First-principles data

When the reaction Rh(hfac)(CO)2* → Rh(CO)2* + hfac* on Rh(211) (hfac: hexafluoroacetylacetonate) is calculated with rev-vdW-DF2 (remark: DFT didn't follow the whole path), the rhodium-oxygen distance in the activated complex (bond being broken) is 2.18 Å, the magnitude of the imaginary vibrational wavenumber at the saddle point, slab kept rigid is 53 cm⁻¹, the net QTAIM charge on the adsorbate in the transition state is -0.93 e and the ΔE_ZPE‡ for the forward reaction is -0.04 eV.
We ran r²SCAN+rVV10 on Pt adatom on freestanding monolayer 1T-SnS₂ and found that its favored charge state with the Fermi energy at the gap centre is 0.00 e.
We ran scalar-relativistic r²SCAN on a free pair of neutral strontium and rhodium atoms (lowest-energy electronic state found) and found that its relative energy E_rel of the second-lowest vs. the lowest electronic configuration found at 0.3 Å is 0.52 eV, its relative energy E_rel of the second-lowest vs. the lowest electronic configuration found at 0.35 Å is 1 eV, its relative energy E_rel of the second-lowest vs. the lowest electronic configuration found at 0.4 Å is 0.74 eV, its relative energy E_rel of the second-lowest vs. the lowest electronic configuration found at 0.45 Å is 0.87 eV, its relative energy E_rel of the second-lowest vs. the lowest electronic configuration found at 0.5 Å is 0.46 eV and its relative energy E_rel of the second-lowest vs. the lowest electronic configuration found at 0.6 Å is 0.89 eV.
We ran transition-state theory on r²SCAN+rVV10 on the reaction RuO4 → RuO3* + O* at a full inhibitor layer of 3-hexyne (bound by hexyne → C6H9* + ½ H2; 3.2 per nm²), less one molecule per cell, on clean (0001) facet of Ru (lateral cell area 1.57 nm², under 10 Pa of gas) (remark: not checked against measurements; from a constrained structure, not a true saddle; other bonds change too; with estimated vibrations) and found that its log k_b (base 10, backward reaction, s⁻¹) at 250 °C is 0.4.
When Co/Si-terminated CoSi(100): SiI₃OC(CH₃)(CHC(CH₃)(O))* -> acac* + SiI₃* (acac: acetylacetonate) is calculated with r²SCAN+rVV10//rev-vdW-DF2 (remark: the same calculation in rev-vdW-DF2 missed its lab check; only an estimate, as no saddle converged; the slab's lower magnetic state isn't used; further bonds break past the saddle), the E_TS − E(gas-phase reactant) is -2.28 eV.
We ran r2SCAN meta-GGA on a Zn atom (bonded to 5 O; to 4 O without the defect; 3.49 Å from the defect) at interstitial H (charge -1; as a hydroxyl; nearest metals Zn at 2.5 Å, Ga at 2.8 Å, In at 2.9 Å, Zn at 3.0 Å and Ga at 3.1 Å) in a-InGaZnO₄ (cooling rate 270 K/ps) (remark: such values missed their lab check; a learned potential made the glass; metals trap two of the electrons, and in HSE06 such forms are almost never as stable as charge +1; includes a lasting rearrangement of the glass) and found that its C_Q (e²qQ/h) of ⁶⁷Zn is -19.0 MHz and its quadrupole asymmetry parameter η is 0.15.
We ran r²SCAN-D4/SMD//B3LYP-D4 on aqueous-phase rupture of the Sn–O linkage by HCl in a tin-oxo photoresist modeled as the cluster Sn(OH)₃-OSn(OH)₂CH₃ (3 more waters included explicitly, 1 mol dm⁻³ etchant with its components already associated, metal first takes up the new ligand) (remark: this method missed its lab check; the change with temperature is unreliable; the metal has fewer neighbors than in many solids, so may react far more easily than its film; the metal may hold too few waters; ωB97M-V's barriers on metals are below measured ones; forms with a further bridge, which can be much lower, were left out) and found that its log10 of the per-bond transition state theory rate in s⁻¹ at 80 °C with 1 M preformed etchant complex is 8.2.
We ran r2SCAN meta-GGA on a Si dangling bond (backed by three Si, a centre of the Pb family) near the interface of Si(001)/Si₂N₂O system (d_int = 0.9 Å (in Si, from interface #1)) (remark: one site in one model; one charge is only metastable; the same calculation in HSE06 failed its lab check) and found that its E(+1/0) − E_V, with E_V of Si is -0.09 eV and its E(0/-1) − E_V, with E_V of Si is 0.86 eV.